- bare Ru(0001), one impact of a neutral 5 eV Cl atom, incident along the normal, on a line that passes 0.77 Å from Ru at the top and 1.30 Å from Ru 2.0 Å below the top, slab at 0 K, at the moment of the greatest force on the projectile: DFT-r2SCAN (remark: not checked against measurements; one trajectory, not a mean) E_pot − E_pot(slab at rest, projectile at ∞) 1.93 eV
- gaseous Cr(CO)4(NMe3)⁻, doublet, anion of: tetracarbonyl(trimethylamine)chromium: ωB97X-D3(BJ) maximum bond angle θ(C-Cr-N) 172 °
- monoclinic HfO₂, F-La pair (F_{O}–La_{Hf}), charge +1, spin 1/2, on the O site with 3 Hf at a mean 2.08 Å, about C1 symmetry, nucleus: F with 2 Hf at 2.08 to 2.23 Å and 1 La at 2.32 Å, part of the defect, 3.11 Å from the atom with the most spin: PBEsol on HSE06 geometries integrated spin magnetization in the atom's Voronoi volume 0.000 electrons
- amorphous indium gallium zinc oxide with an atomic ratio of In:Ga:Zn = 2:1:2, O atom (neighbours Ga at 1.84 Å (which has 4 O), Zn at 1.97 Å (3 O), In at 2.08 Å (4 O); 2.7 Å from the defect) at an O vacancy holding one H (charge +1; as H on metal; the missing O was bonded to 2 In and 1 Zn; nearest metals In at 2.0 Å, Zn at 2.1 Å, In at 2.1 Å, Zn at 2.9 Å and Ga at 3.6 Å): LAK on r2SCAN geometries (remark: such values missed their lab check; a learned potential made the glass) ¹⁷O QCC (C_Q) 4.68 MHz, ηQ 0.68